Simulation summary

## zirconium(III) nitride [No. 225], Ca impurity, rich limits from the elemental reference phases or the onset of spontaneous vacancy formation, neglecting secondary compound phases
RPBE on r2SCAN geometries results
remark: the same calculation in r2SCAN missed its lab check
activation energy for Zr-vacancy-mediated diffusion at equilibrium under Zr-rich conditions, referenced to the most stable site: 6.09 eV
N-rich equilibrium activation enthalpy of diffusion via V_Zr, with its most stable site as the zero of energy: 4.12 eV

## zirconium boride [No. 191], Re impurity, rich limits from the elemental reference phases or the onset of spontaneous vacancy formation, neglecting secondary compound phases
RPBE on r2SCAN geometries results
remark: the same calculation in r2SCAN missed its lab check; may not be converged with the cell's size; this route is in doubt
activation energy for Zr-vacancy-mediated diffusion at equilibrium under Zr-rich conditions, referenced to the most stable site: 9.87 eV
B-rich equilibrium activation enthalpy of diffusion via V_Zr, with its most stable site as the zero of energy: 6.88 eV